| Formula | Space group | System | Method | Result |
|---|---|---|---|---|
| AgTiHf | I4mm | - | PBEsol+DMFT | maximum PM-phase persistent d-shell moment 0.101 μ_B; maximum short-time (τ = 0) d-shell moment 1.651 μ_B; quasiparticle mass enhancement 1/Z 1.093 |
| Pt5Cr | Pm | ε_[010] = -1.2%, uniaxial | PBEsol+DMFT | maximum PM-phase persistent d-shell moment 3.271 μ_B; maximum short-time (τ = 0) d-shell moment 3.574 μ_B |
| Ni2Pt3Co2 | I4mm | - | PBEsol+DMFT | maximum PM-phase persistent d-shell moment 1.330 μ_B; maximum short-time (τ = 0) d-shell moment 1.793 μ_B; quasiparticle mass enhancement 1/Z 2.628 |
| V2HfN | P4/nmm | - | PBEsol+DMFT | maximum PM-phase persistent d-shell moment 0.448 μ_B; maximum short-time (τ = 0) d-shell moment 1.934 μ_B; quasiparticle mass enhancement 1/Z 1.356 |
| antiperovskite AlTi3C | - | - | PBEsol+DMFT | maximum PM-phase persistent d-shell moment 0.120 μ_B; maximum short-time (τ = 0) d-shell moment 1.601 μ_B; quasiparticle mass enhancement 1/Z 1.182 |
| Cu3Pt2Ni | Pmmm | - | PBEsol+DMFT | maximum PM-phase persistent d-shell moment 0.358 μ_B; maximum short-time (τ = 0) d-shell moment 1.044 μ_B; quasiparticle mass enhancement 1/Z 1.497 |
| SiPd2 | I4/mmm | - | PBEsol+DMFT | maximum PM-phase persistent d-shell moment 0.000 μ_B; maximum short-time (τ = 0) d-shell moment 0.716 μ_B; quasiparticle mass enhancement 1/Z 1.019 |
| Fe2MnB2 | P4/mbm | - | PBEsol+DMFT | maximum PM-phase persistent d-shell moment 1.533 μ_B; maximum short-time (τ = 0) d-shell moment 2.435 μ_B; quasiparticle mass enhancement 1/Z 2.874 |
| Ni7PtCoFe3 | Pmmm | - | PBEsol+DMFT | maximum PM-phase persistent d-shell moment 2.590 μ_B; maximum short-time (τ = 0) d-shell moment 2.793 μ_B |
| NiPd2Fe | P2/m | at a pressure of 8 GPa | PBEsol+DMFT | maximum PM-phase persistent d-shell moment 2.790 μ_B; maximum short-time (τ = 0) d-shell moment 2.933 μ_B |
| PdCaCl6 | R-3m | - | PBEsol+DMFT | maximum PM-phase persistent d-shell moment 0.000 μ_B; maximum short-time (τ = 0) d-shell moment 1.062 μ_B |
| MnCuNaSe2 | Cm | (001)-plane biaxial strain: +1.6%, cell clamped out of plane | PBEsol+DMFT | maximum PM-phase persistent d-shell moment 4.764 μ_B; maximum short-time (τ = 0) d-shell moment 4.788 μ_B |
| SnNi7 | Fm-3m | - | PBEsol+DMFT | maximum PM-phase persistent d-shell moment 0.298 μ_B; maximum short-time (τ = 0) d-shell moment 1.050 μ_B; quasiparticle mass enhancement 1/Z 2.053 |
| AgCrTa2 | P4/mmm | - | PBEsol+DMFT | maximum PM-phase persistent d-shell moment 0.113 μ_B; maximum short-time (τ = 0) d-shell moment 1.747 μ_B; quasiparticle mass enhancement 1/Z 1.051 |
| W2HfVN4 | R3m | - | PBEsol+DMFT | maximum PM-phase persistent d-shell moment 0.500 μ_B; maximum short-time (τ = 0) d-shell moment 1.768 μ_B; quasiparticle mass enhancement 1/Z 1.351 |
| Zn2NiCo11Ru2 | I4/mmm | +2% (001) biaxial strain | PBEsol+DMFT | maximum PM-phase persistent d-shell moment 1.021 μ_B; maximum short-time (τ = 0) d-shell moment 1.634 μ_B; quasiparticle mass enhancement 1/Z 2.287 |
| Al6NiCo3 | Amm2 | - | PBEsol+DMFT | maximum PM-phase persistent d-shell moment 0.326 μ_B; maximum short-time (τ = 0) d-shell moment 1.336 μ_B; quasiparticle mass enhancement 1/Z 1.501 |
| Cr5CsSe8 | C2/m | at a pressure of 0.5 GPa | PBEsol+DMFT | maximum PM-phase persistent d-shell moment 3.205 μ_B; maximum short-time (τ = 0) d-shell moment 3.416 μ_B |
| Pd2PtFe5 | Cmmm | - | PBEsol+DMFT | maximum PM-phase persistent d-shell moment 2.607 μ_B; maximum short-time (τ = 0) d-shell moment 2.816 μ_B |
| ZnRu2CrN | P4/mmm | - | PBEsol+DMFT | maximum PM-phase persistent d-shell moment 2.174 μ_B; maximum short-time (τ = 0) d-shell moment 2.787 μ_B |
| Co3Fe5B8 | Cm | - | PBEsol+DMFT | maximum PM-phase persistent d-shell moment 1.069 μ_B; maximum short-time (τ = 0) d-shell moment 1.927 μ_B; quasiparticle mass enhancement 1/Z 2.189 |
| AlB2-type NbB2 | P6/mmm | +4.5% shear strain between [11-20] and [0001] | PBEsol+DMFT | maximum PM-phase persistent d-shell moment 0.084 μ_B; maximum short-time (τ = 0) d-shell moment 1.678 μ_B; quasiparticle mass enhancement 1/Z 1.063 |
| CoFe | R-3m | - | PBEsol+DMFT | maximum PM-phase persistent d-shell moment 1.314 μ_B; maximum short-time (τ = 0) d-shell moment 2.180 μ_B; quasiparticle mass enhancement 1/Z 2.428 |
| Pd5Pt2Fe3 | P4/mmm | - | PBEsol+DMFT | maximum PM-phase persistent d-shell moment 2.866 μ_B; maximum short-time (τ = 0) d-shell moment 3.012 μ_B |
| CoRuTi2Sb2 | R3m | in the Ti2FeCoSb2 lattice | PBEsol+DMFT | maximum PM-phase persistent d-shell moment 0.223 μ_B; maximum short-time (τ = 0) d-shell moment 1.613 μ_B; quasiparticle mass enhancement 1/Z 1.165 |
| Fe3As | Pm-3n | - | PBEsol+DMFT | maximum PM-phase persistent d-shell moment 1.606 μ_B; maximum short-time (τ = 0) d-shell moment 2.245 μ_B; quasiparticle mass enhancement 1/Z 3.731 |
| Zr3TiCo4Ge4 | Pm | +2.4% uniaxial strain along [100] | PBEsol+DMFT | maximum PM-phase persistent d-shell moment 0.215 μ_B; maximum short-time (τ = 0) d-shell moment 1.619 μ_B; quasiparticle mass enhancement 1/Z 1.296 |
| Fe4ReV5 | P4/mmm | - | PBEsol+DMFT | maximum PM-phase persistent d-shell moment 0.699 μ_B; maximum short-time (τ = 0) d-shell moment 1.881 μ_B; quasiparticle mass enhancement 1/Z 1.744 |
| CoAgSn6 | R-3 | - | PBEsol+DMFT | maximum PM-phase persistent d-shell moment 0.138 μ_B; maximum short-time (τ = 0) d-shell moment 1.321 μ_B; quasiparticle mass enhancement 1/Z 1.118 |
| FePtCu2 | I-4m2 | - | PBEsol+DMFT | maximum PM-phase persistent d-shell moment 2.619 μ_B; maximum short-time (τ = 0) d-shell moment 2.795 μ_B |
| RhIrBaO6 | P312 | at a pressure of 2 GPa | PBEsol+DMFT | maximum PM-phase persistent d-shell moment 0.039 μ_B; maximum short-time (τ = 0) d-shell moment 1.281 μ_B; quasiparticle mass enhancement 1/Z 1.012 |
| AlW2NbC2 | P63/mmc | in the ZrW2AlC2 lattice | PBEsol+DMFT | maximum PM-phase persistent d-shell moment 0.067 μ_B; maximum short-time (τ = 0) d-shell moment 1.640 μ_B; quasiparticle mass enhancement 1/Z 1.009 |